Calculated properties

Cs2AmCl4 (space group I4/mmm, no. 139)
functional: r²SCAN+rVV10
Bader volume averaged over Cs sites: 40.8 Å^3
Bader volume averaged over Am sites: 22.0 Å^3
Bader volume averaged over Cl sites: 36.4 Å^3

MgCrAu14 (space group P4/mmm)
functional: DFT-r2SCAN
Bader volume averaged over Mg sites: 5.5 Å^3
Bader volume averaged over Cr sites: 11.3 Å^3
Bader volume averaged over Au sites: 18.6 Å^3

Y6Si2AsSe3 (space group C2/m, no. 12)
functional: DFT-r2SCAN
Bader volume averaged over Y sites: 16.0 Å^3
Bader volume averaged over Si sites: 34.1 Å^3
Bader volume averaged over As sites: 33.4 Å^3
Bader volume averaged over Se sites: 33.1 Å^3

KLiO (space group Cmce, no. 64)
functional: DFT-r2SCAN
Bader volume averaged over K sites: 19.6 Å^3
Bader volume averaged over Li sites: 3.2 Å^3
Bader volume averaged over O sites: 20.9 Å^3

Na2Cd3Br8 (space group C2/m, no. 12)
functional: r²SCAN+rVV10
Bader volume averaged over Na sites: 9.6 Å^3
Bader volume averaged over Cd sites: 17.0 Å^3
Bader volume averaged over Br sites: 37.7 Å^3

Mn3Pt (space group P-4m2)
functional: DFT-r2SCAN
Bader volume averaged over Mn sites: 12.1 Å^3
Bader volume averaged over Pt sites: 22.0 Å^3

KIrF5 (space group C2/c)
functional: DFT-r2SCAN
Bader volume averaged over K sites: 19.4 Å^3
Bader volume averaged over Ir sites: 12.4 Å^3
Bader volume averaged over F sites: 14.9 Å^3

Sc4Pt2CuAu (space group R-3m, no. 166)
functional: DFT-r2SCAN
Bader volume averaged over Sc sites: 10.6 Å^3
Bader volume averaged over Pt sites: 28.1 Å^3
Bader volume averaged over Cu sites: 19.0 Å^3
Bader volume averaged over Au sites: 25.9 Å^3

GdCrTeO6 (space group P-31c, no. 163)
functional: r²SCAN+U
Bader volume averaged over Gd sites: 15.0 Å^3
Bader volume averaged over Cr sites: 7.7 Å^3
Bader volume averaged over Te sites: 8.4 Å^3
Bader volume averaged over O sites: 13.7 Å^3

Li2CrTc3O8 (space group R3m)
functional: r²SCAN+U
Bader volume averaged over Li sites: 3.0 Å^3
Bader volume averaged over Cr sites: 7.8 Å^3
Bader volume averaged over Tc sites: 10.4 Å^3
Bader volume averaged over O sites: 12.3 Å^3

Tl2HgSiSe4 (space group I-42m, no. 121)
functional: r²SCAN+rVV10
Bader volume averaged over Tl sites: 27.6 Å^3
Bader volume averaged over Hg sites: 24.4 Å^3
Bader volume averaged over Si sites: 8.6 Å^3
Bader volume averaged over Se sites: 31.4 Å^3

Sr2PdSn6 (space group Amm2, no. 38)
functional: DFT-r2SCAN
Bader volume averaged over Sr sites: 20.5 Å^3
Bader volume averaged over Pd sites: 24.2 Å^3
Bader volume averaged over Sn sites: 32.5 Å^3